First-principles data

* HfV2O6 (Pbcn, no. 60): r2SCAN+U bulk modulus K 185 GPa
* BaGd2O4 (Pnma): DFT-HSE06 computed band gap 4.70 eV
* NaAgF2 (R-3m): DFT-r2SCAN mass per unit volume 5.27 g/cm^3, energy relative to the most stable decomposition products 8 meV/atom, cohesive energy per atom 3.47 eV per atom
* Ti2MnRh (Fm-3m, no. 225), (110) face, non-spin-polarized: DFT-r2SCAN surface energy per unit area 2.70 J m-2